DFT results

formula & symmetry & system & method & result \\
\hline
copper (Cu) & - & (001)-plane biaxial strain: +1.6%, cell clamped out of plane & RPBE & ρλ figure of merit for basal-plane transport 7.053 10⁻¹⁶ Ω m²; ρλ along the c-axis 7.110 10⁻¹⁶ Ω m²; strain energy per atom 5.234 meV/atom; avg. in-plane stress (+ = tension) 4.126 GPa \\
HfTaCN & P3m1 & - & DFT (PBEsol) & ρλ figure of merit for basal-plane transport 28.69 10⁻¹⁶ Ω m²; ρλ along the c-axis 11.70 10⁻¹⁶ Ω m² \\
EuGe2-type calcium disilicide & - & - & DFT (PBEsol) & ρλ figure of merit for basal-plane transport 26.02 10⁻¹⁶ Ω m²; ρλ along the c-axis 46.57 10⁻¹⁶ Ω m²; energy relative to the R-3m phase 6.52 meV/atom \\
β-LiAl & Fd-3m & -2% biaxial strain in the (001) plane & DFT (PBE) & ρλ figure of merit for basal-plane transport 35.30 10⁻¹⁶ Ω m²; ρλ along the c-axis 26.59 10⁻¹⁶ Ω m²; strain energy per atom 2.547 meV/atom; avg. in-plane stress (+ = tension) -1.488 GPa \\
fcc calcium & - & under biaxial strain of -1% in the (111) plane & DFT (PBEsol) & ρλ figure of merit for basal-plane transport 11.14 10⁻¹⁶ Ω m²; ρλ along the c-axis 13.08 10⁻¹⁶ Ω m²; strain energy per atom 1.015 meV/atom; avg. in-plane stress (+ = tension) -0.413 GPa \\
NiCuSn2 & P-3m1, no. 164 & cell parameters taken from AuCuSn2 & DFT (r2SCAN) & ρλ figure of merit for basal-plane transport 9.309 10⁻¹⁶ Ω m²; ρλ along the c-axis 13.87 10⁻¹⁶ Ω m² \\
Hf2Au & I4/mmm & +2.4% biaxial strain in the (001) plane, other dimensions held & DFT (PBEsol) & ρλ figure of merit for basal-plane transport 19.27 10⁻¹⁶ Ω m²; ρλ along the c-axis 26.02 10⁻¹⁶ Ω m²; strain energy per atom 21.15 meV/atom; avg. in-plane stress (+ = tension) 6.730 GPa \\
VNbCB & R3m, no. 160 & cell parameters taken from VNbCN & DFT (PBEsol) & ρλ figure of merit for basal-plane transport 11.04 10⁻¹⁶ Ω m²; ρλ along the c-axis 9.843 10⁻¹⁶ Ω m² \\
sudburyite (PdSb) & P63/mmc & - & DFT (r2SCAN) & ρλ figure of merit for basal-plane transport 10.28 10⁻¹⁶ Ω m²; ρλ along the c-axis 10.11 10⁻¹⁶ Ω m² \\
RuCu & P-6m2, no. 187 & - & DFT (PBEsol) & ρλ figure of merit for basal-plane transport 4.149 10⁻¹⁶ Ω m²; ρλ along the c-axis 5.865 10⁻¹⁶ Ω m² \\
Ta & Im-3m & +1% biaxial strain in the (001) plane & DFT (PBE) & ρλ figure of merit for basal-plane transport 4.423 10⁻¹⁶ Ω m²; ρλ along the c-axis 4.162 10⁻¹⁶ Ω m²; strain energy per atom 2.150 meV/atom; avg. in-plane stress (+ = tension) 2.019 GPa \\
WGeSi & I4mm & - & DFT-LDA & ρλ figure of merit for basal-plane transport 48.41 10⁻¹⁶ Ω m²; ρλ along the c-axis 33.82 10⁻¹⁶ Ω m² \\
Pt2Cu & P-3m1, no. 164 & cell parameters taken from Al2Cu & DFT (PBEsol) & ρλ figure of merit for basal-plane transport 5.152 10⁻¹⁶ Ω m²; ρλ along the c-axis 5.700 10⁻¹⁶ Ω m² \\
RuMo & R-3m, no. 166 & - & DFT (PBE) & ρλ figure of merit for basal-plane transport 4.165 10⁻¹⁶ Ω m²; ρλ along the c-axis 6.051 10⁻¹⁶ Ω m² \\
ε-zirconium dihydride & - & external pressure of 16 GPa & DFT (PBE) & ρλ figure of merit for basal-plane transport 19.16 10⁻¹⁶ Ω m²; ρλ along the c-axis 17.86 10⁻¹⁶ Ω m² \\
TaTiC & P3m1 & - & DFT (r2SCAN) & ρλ figure of merit for basal-plane transport 8.695 10⁻¹⁶ Ω m²; ρλ along the c-axis 7.745 10⁻¹⁶ Ω m² \\
molybdenum phosphide (MoP) & P-6m2, no. 187 & - & DFT (r2SCAN) & ρλ figure of merit for basal-plane transport 13.01 10⁻¹⁶ Ω m²; ρλ along the c-axis 9.168 10⁻¹⁶ Ω m² \\
LaCu2 & P6/mmm, no. 191 & - & DFT (r2SCAN) & ρλ figure of merit for basal-plane transport 9.968 10⁻¹⁶ Ω m²; ρλ along the c-axis 15.71 10⁻¹⁶ Ω m² \\
D022 titanium trialuminide & - & - & AM05 & ρλ figure of merit for basal-plane transport 14.11 10⁻¹⁶ Ω m²; ρλ along the c-axis 15.18 10⁻¹⁶ Ω m² \\
γ-titanium aluminide & P4/mmm, no. 123 & external pressure of 6 GPa & vdW-DF-cx & ρλ figure of merit for basal-plane transport 7.730 10⁻¹⁶ Ω m²; ρλ along the c-axis 10.03 10⁻¹⁶ Ω m² \\
RhRu & P3m1, no. 156 & - & DFT (r2SCAN) & ρλ figure of merit for basal-plane transport 4.272 10⁻¹⁶ Ω m²; ρλ along the c-axis 7.571 10⁻¹⁶ Ω m² \\
lithium metal (Li) & Im-3m, no. 229 & (001)-plane biaxial strain: -4.5%, cell clamped out of plane & DFT (PBEsol) & ρλ figure of merit for basal-plane transport 8.831 10⁻¹⁶ Ω m²; ρλ along the c-axis 8.876 10⁻¹⁶ Ω m²; strain energy per atom 7.409 meV/atom; avg. in-plane stress (+ = tension) -1.486 GPa \\
TaMoN & P3m1, no. 156 & cell parameters taken from HfMoN & DFT (PBEsol) & ρλ figure of merit for basal-plane transport 7.802 10⁻¹⁶ Ω m²; ρλ along the c-axis 6.742 10⁻¹⁶ Ω m² \\
rock-salt ScS & Fm-3m & +2.4% uniaxial strain along [001] & DFT (PBEsol) & ρλ figure of merit for basal-plane transport 8.367 10⁻¹⁶ Ω m²; ρλ along the c-axis 8.839 10⁻¹⁶ Ω m²; strain energy per atom 6.988 meV/atom; tension-positive uniaxial stress 5.330 GPa \\